layered hexagonal phase of AlN containing magnesium at 16.7% and titanium at 16.7% of the cation sites, constrained to stay flat, epitaxially strained to the (0001) plane of the wurtzite phase at -3% biaxial strain, single Al$_{32}$Mg$_{8}$Ti$_{8}$N$_{48}$ SQS
functional: DFT (r2SCAN)
remark: the same calculation in HSE06 missed its lab check
calculated band gap (counting any defect levels): 0.8 eV

hydroxylated alpha-phase Al$_{2}$O$_{3}$ (0001) with 15.3 × 10¹⁴ bridging OH groups per cm², Si atom (in a molecule with no bond to the surface; bonded to H and 3 N) of intact adsorbed SiH(NMe2)3, 0.73 nm⁻² coverage
functional: r2SCAN on r2SCAN+rVV10 geometries
Bader charge of Si (ground state): 2.97 e
Bader charge of Si (with the core hole, counting its charge): 2.71 e
adsorbate's gain of Bader electrons with the core hole (which overstates the charge transfer): 0.07

otherwise bare GaN(10$\bar{1}$0), reaction NH3(g) + CH3* → NH2* + CH4(g) (exchange with a surface group; the molecule's H atom bonds to the surface group's C atom, and the rest of the molecule stays on the surface) at a surface Ga atom, adjacent N-H group, surface supercell of 1.32 nm²
functional: r2SCAN+rVV10
remark: the saddle covers only a later part of the step
Bader charge of the reacting Ga atom at the transition state: 1.70 e
Bader charge of the reacting C atom at the transition state: -0.44 e
Bader charge of the reacting N atom at the transition state: -1.25 e
Bader charge of the reacting H atom at the transition state: 0.37 e

zinc-blende GaP, Si$_\text{Ga}$–Si$_\text{Ga}$ complex, charge 0, atom: Si with 4 P at 2.27 to 2.56 Å and 1 Si at 2.54 Å, part of the defect
functional: r2SCAN ΔSCF
remark: such values missed their lab check; one k-point can split like atoms by about 0.3 eV; the frozen core may make Si's shifts 10 to 20% too large
core-level Si 2p binding-energy shift (relative to Si on Ga's site at charge +1): -0.77 eV
initial-state part of the Si 2p shift (relative to Si on Ga's site at charge +1): -0.62 eV
final-state (screening) part of the Si 2p shift (relative to Si on Ga's site at charge +1): -0.15 eV